- MnCo5Ga2 (P4/mmm): DFT-r2SCAN ρ_calc 8.79 g cm⁻³, energy relative to competing phases -24 meV atom⁻¹, crystal binding energy relative to isolated atoms 4.26 eV per atom, DOS at the Fermi level 0.39 per eV per atom
- MoTi₁₅S₃₂ (R3̄m, no. 166): DFT-r2SCAN net magnetic moment μ 0.0 Bohr magnetons per atom
- NiO (Fm3̄m, no. 225), neutral missing nickel atom: r2SCAN+U with the RPA's correction RPA-corrected E_f(V_Ni) 3.31 eV
- CrCuAs₂Se₆(131̄) (C2, no. 5): r2SCAN+rVV10 (remark: perhaps lowered by a distortion) surface energy 0.4 J m⁻²
- Sr₄GeAs₄(110) (P4̄3n, no. 218): r2SCAN+rVV10 surface energy 1.0 J m⁻²
- BeGeP₂(101) (I4̄2d, no. 122): r2SCAN+rVV10 surface energy 1.3 J m⁻²
- Pt₅RbGe₂ (Immm, no. 71): DFT-r2SCAN net magnetic moment μ 0.0 Bohr magnetons per atom
- NiNbB₃ (Cmcm, no. 63): DFT-PBEsol formation energy per atom -0.6 eV per atom